Computed values

| Crystal | Space group | Case | Method | Remark | Result |
|---|---|---|---|---|---|
| Ca–Ag pair (neutral atoms, isolated) | - | most stable electronic state found | scalar-relativistic r2SCAN | - | energy of the highest occupied orbital at an internuclear distance of 1.2 Å -2.88 eV; energy of the highest occupied orbital at an internuclear distance of 1.3 Å -2.82 eV; energy of the highest occupied orbital at an internuclear distance of 1.4 Å -2.73 eV; energy of the highest occupied orbital at an internuclear distance of 1.5 Å -2.64 eV; energy of the highest occupied orbital at an internuclear distance of 1.6 Å -3.01 eV; energy of the highest occupied orbital at an internuclear distance of 1.8 Å -3.10 eV |
| 3L WSe2 (AbA CaC AbA) | - | stacking written from the bottom layer up, anion sites capitalized, field-effect doping with two symmetric gates, 300 K electronic temperature, no relaxation upon doping | r2SCAN+rVV10 | not checked against measurements | fraction of the added charge held by layer 1 from the bottom with the stack doped to 3×10¹³ holes per cm² 0.27; fraction of the added charge held by layer 2 from the bottom with the stack doped to 3×10¹³ holes per cm² 0.45; fraction of the added charge held by layer 3 from the bottom with the stack doped to 3×10¹³ holes per cm² 0.27; fraction of the added charge held by layer 1 from the bottom with the stack doped to 1×10¹³ holes per cm² 0.24; fraction of the added charge held by layer 2 from the bottom with the stack doped to 1×10¹³ holes per cm² 0.53; fraction of the added charge held by layer 3 from the bottom with the stack doped to 1×10¹³ holes per cm² 0.24 |
| Cl in place of one N atom 2.1 Å below the TiN(100) surface | - | - | BEEF-vdW on rescaled rev-vdW-DF2 geometries | the same calculation in rev-vdW-DF2 missed its lab check on pure metals | substitution energy (Cl taken from gaseous HCl minus ½ H2, N returned to gaseous NH3 minus 3/2 H2) 4.94 eV; segregation energy relative to the equivalent site 4.3 Å below the surface (negative if this site is favored) 0.58 eV |
| amorphous Al2O3 surface bearing 7.2 OH groups per nm² | - | reaction O-H* + Hf(NMe2)4 → O-Hf(NMe2)3* + HNMe2 (Hf(NMe2)4 = tetrakis(dimethylamido)hafnium) at a full inhibitor layer of acetylacetone (enol) (bound by Hacac + OH* → C5H7O2* + H2O; 3.6 per nm²), 1.11 nm² of surface per supercell | HSE06-D3(BJ)//r2SCAN+rVV10 | not checked against measurements; from a constrained structure, not a true saddle; one patch of a glass that a learned potential made; the slab has a lower form | transition-state energy relative to the separated reactants 1.27 eV; barrier height measured from the adsorbed state 2.01 eV |
| breakdown of CHNH already adsorbed on platinum (111) into CH* and NH* | - | - | harmonic transition-state theory on optB88-vdW//rev-vdW-DF2 | the same calculation in rev-vdW-DF2 missed its lab check on barriers | log10 of the forward rate coefficient in s⁻¹ at 200 °C -6.2; log10 of the forward rate coefficient in s⁻¹ at 300 °C -2.9; log10 of the forward rate coefficient in s⁻¹ at 400 °C -0.6; log10 of the reverse rate constant in s⁻¹ at 300 °C, per site at unit coverages -4.9 |
| uncovered (110) face of molybdenum | - | surface Mo atom (bonded to 10 Mo, and to Cl and Mo of the adsorbate; 0.1 Å above the adsorbate-free surface's top heavy atom; one of 2 alike) beside the adsorbed product of the step MoCl3* → MoCl2* + Cl* (earlier: MoCl5 dissociates at its bond to Cl, then the fragment gives Cl to the face), surface coverage 0.89 nm⁻² | PBEsol ΔSCF on r2SCAN+rVV10 geometries | its lab check passed, but had no case like this; the product may have lower forms | Mo 3d5/2 binding energy (referenced to the Fermi level, calibrated to one measured line) 227.89 eV; ΔBE(Mo 3d5/2) vs. the substrate peak 0.00 eV |
| titanium silicide (Ti5Si3) | P6_3/mcm, no. 193 | Si_i defect | r2SCAN meta-GGA | not checked against measurements; uses lower magnetic states in which it wasn't relaxed | effective defect formation energy in the stoichiometric compound at 300 °C 1.61 eV |
| amorphous In-Ga oxide (In:Ga = 3:1) | - | In atom (bonded to 5 O; 3.40 Å from the defect) at an O vacancy holding one H (charge +1; as H on metal; the missing O was bonded to 1 In and 2 Ga; nearest metals Ga at 1.8 Å, Ga at 2.2 Å, In at 2.3 Å, In at 3.2 Å and Ga at 3.2 Å) | r2SCAN meta-GGA | such values missed their lab check, which had only other elements; a learned potential made the glass | quadrupole coupling constant C_Q of ¹¹⁵In 224 MHz; electric field gradient asymmetry parameter 0.62 |
| Al0.25Ga0.75N(0001) with H background coverage around the reaction site | - | reaction NH3(g) + CH3* → NH2* + CH4(g) (exchange with a surface group; the molecule's H atom bonds to the surface group's C atom, and the rest of the molecule stays on the surface) at a surface Ga atom, θ(H) = 3/4, H adsorbed on a neighbouring Ga atom, in-plane cell area 1.04 nm² | rev-vdW-DF2//r2SCAN+rVV10 | not checked against measurements; includes a rearrangement after desorption; one random arrangement of the alloy | product desorption energy -0.19 eV |
| the reaction SiI3N(C(CH3)(NCH3))(CH3)* → Me-amd* + SiI3* on Si-terminated IrSi(011) (axes b < a < c) | - | Me-amd: N,N'-dimethylacetamidinate | harmonic transition-state theory on r2SCAN+rVV10//rev-vdW-DF2 | the same calculation in rev-vdW-DF2 missed its lab check on barriers; the path may rise further; a lower path, on which other bonds change too, may exist; only an estimate, as no saddle converged; further bonds break past the saddle | log10 of the reverse rate constant in s⁻¹ at 300 °C, per site at unit coverages -12.3; reactive sticking coefficient at 300 °C (log10) 0.0 |
| stepped Ru(10-15) slab with one Ni-for-Ru substitution in its topmost atomic plane | - | - | r2SCAN+rVV10 on rescaled rev-vdW-DF2 geometries | the same calculation in rev-vdW-DF2 missed its lab check on pure metals | substitution energy relative to bulk Ru and ferromagnetic bulk Ni -0.19 eV; segregation energy relative to the equivalent site 3.9 Å below the surface (negative if this site is favored) -0.62 eV |
| the gas-phase dissociative electron attachment e⁻ + Ni(OAc) → Ni + OAc⁻ | - | - | B2GP-PLYP-D3(BJ)//ωB97X-D3(BJ) | not checked against measurements | 0 K thermochemical threshold energy 0.80 eV |
| substrate-free ZrO2 film 6 cation layers thick, cut parallel to the (001) plane of the tetragonal P42/nmc crystal | - | hkl in the 3.6 × 3.6 × 5.2 Å cell setting, NH-for-O substitution at 2 per 26 Å² on each face | r2SCAN+rVV10 | not checked against measurements | cation sublattice layer spacing L1–L2 (L1 at the surface, both faces averaged) 2.506 angstrom; cation sublattice layer spacing L2–L3 (L1 at the surface, both faces averaged) 2.607 angstrom; cation sublattice layer spacing L3–L4 (L1 at the surface, both faces averaged) 2.605 angstrom |
| vacancy of Ba paired with a vacancy of O at the 180° domain wall on (100) in tetragonal BaTiO3 | - | lattice parameters a and b constrained to those of SrTiO3, defect pair with q = 0 at (0, 0, 0) and (-0.5, -0.5, 0) in nonpolar parent coordinates, areal pair density 1/(65 Å²), migrating wall held planar | PBEsol on r2SCAN+rVV10 geometries | not checked against measurements | domain-wall propagation barrier in the absence of the defect, at equal wall area 0.307 eV |
| dissociation of adsorbed Al(C2H5)F into Al(C2H5)* and F* on Al-terminated Al3Ta(110) | - | - | rev-vdW-DF2 | this method missed its lab check; the top lies below the separated reactants or products | forward barrier Ea,fwd, referenced to the adsorbed reactant 0.57 eV |
| Os | P6_3/mmc, no. 194 | unsupported Ø 1.53 nm nanowire with [2-1-10] axial orientation, made, periodic cell containing 36 atoms | PBEsol on rescaled r2SCAN geometries | this method missed its lab check on elements' work functions | work function 5.15 eV |
| HfO2 | Pca21 | interstitial H, charge 0, spin 1/2, about C1 symmetry, nucleus: Hf with 7 O at 2.03 to 2.27 Å, 4.66 Å from the atom with the most spin | HSE06 hybrid DFT | hardly checked against measurements for such a metal; this charge is never the stable one; the electron may be partly the host's own; the orbital term is left out, and may be large; the isotropic part lacks core polarization | smallest-magnitude principal value of the ¹⁷⁷Hf hyperfine tensor 19.6 MHz; ¹⁷⁷Hf principal hyperfine coupling constant (middle by magnitude) 20.0 MHz; ¹⁷⁷Hf HFC principal value Aii (greatest in magnitude) 21.8 MHz |
| O migration toward the Al-terminated (110) face of Al3Ti from below | - | 1.4 oxygen atoms per square nanometer, reaching the best surface site from the best buried site no deeper than 2.15 Å | rev-vdW-DF2 + harmonic transition-state theory | not checked against measurements | base-10 logarithm of the rate constant in s⁻¹ at 200 °C 9.3; base-10 logarithm of the rate constant in s⁻¹ at 300 °C 9.9; base-10 logarithm of the rate constant in s⁻¹ at 400 °C 10.3 |
| Ge-Cl bond breaking in Ge(OH)3-Cl (etch species: OH⁻, solvent: water) | - | 3 extra explicit H2O, [etchant] = 1 M, associative pathway | r2SCAN-D4/SMD//B3LYP-D4 | this method missed its lab check; in ωB97M-V/SMD it lies below a neighboring minimum, so is no barrier from that side | ΔG_TS1 relative to the sum of the isolated reactants (Ge–O bond making, T = 25 °C) -0.4 kJ mol⁻¹; Gibbs free energy of the second transition state (H transfer) relative to the separated reactants at 25 °C -3.7 kJ mol⁻¹; free energy of TS3 with respect to the isolated reactants at 25 °C for Ge–Cl bond cleavage with 2 hydrogen transfers -10.0 kJ mol⁻¹ |
| an isolated pair of neutral K and Pd atoms | - | lowest electronic state found, head-on collision, by centre-of-mass energy | scalar-relativistic ωB97M-V | not checked against measurements | apsis of the collision at 1 eV 1.935 angstrom; apsis of the collision at 3 eV 1.768 angstrom; apsis of the collision at 10 eV 1.540 angstrom; apsis of the collision at 30 eV 1.306 angstrom; apsis of the collision at 100 eV 1.034 angstrom; apsis of the collision at 300 eV 0.807 angstrom |
| supported Mo_3 cluster on θ-TaN(0001) terminated by a complete NH layer at the next N positions | - | minimum-energy configuration found, non-reacted with the surface | DFT (PBEsol) | the same calculation in r2SCAN+rVV10 missed its lab check; rests on an intact structure that is metastable against reacting with the surface; an idealized termination | energy released per atom when isolated adatoms aggregate into the cluster (positive if exothermic) 0.74 eV; ΔE for detaching one adatom to infinite separation on the surface 1.75 eV; energy per atom relative to the bulk metal 2.68 eV; binding energy per atom relative to free atoms (positive = bound) 4.44 eV |
| beta-Pd2As | - | crystal structure from r2SCAN | r2SCAN + Boltzmann transport with a constant mean free path | not checked against measurements | transverse orbital magnetoresistance Δρ/ρ at Bλ = 100 T nm (averaged over three axes) 2.0 %; transverse orbital magnetoresistance Δρ/ρ at Bλ = 1000 T nm (averaged over three axes) 55 %; orbital LMR at B × MFP = 100 T nm (mean of three axes) 0.77 %; orbital LMR at B × MFP = 1000 T nm (mean of three axes) 13 % |
| clean (001) surface of C54-TiSi2 | - | reaction Hf(NMe2)4 → C8H23HfN4* + H* (by C-H scission; Hf(NMe2)4 = tetrakis(dimethylamido)hafnium) at a full inhibitor layer of pyridine (bound by pyridine → C5H4N* + H*; 3.8 per nm²), 10 Pa gas pressure, 1.57 nm² cell | transition-state theory on rev-vdW-DF2//r2SCAN+rVV10 | not checked against measurements; the slab has a lower form; with estimated vibrations | Ea(from adsorbed state, 250 °C) in the Arrhenius rate law 2.31 eV; log10 k_fwd (k_fwd in s⁻¹, adsorbed reactant) at 250 °C -14.2; log10 of the back-reaction rate constant in s⁻¹ at 250 °C 3.3; log10 of the reactive sticking probability at 250 °C -28.6 |
| solid Co(C12H13)2 (C12H13 has SMILES Cc1cc2c(C)ccc(C)[c-]2c1) | - | molecular crystal, space group P-1, 1 formula unit per primitive cell | rev-vdW-DF2 | - | mass per unit volume 1.314 g cm⁻³ |